Calculated properties

Zr₃Te (space group I-4, No. 82), dilute Ga impurity | r²SCAN (remark: it replaces Te) | enthalpy of solution at saturation -0.20 eV | misfit volume ΔV -5.1 Å³ per solute atom
ZrCa₄N₄ (space group P-1, No. 2), (2-21) face, ZrCa4N4-terminated, with ZrCa4N4 beneath, from the bulk band edges | HSE | E_vac − E_CBM 0.93 eV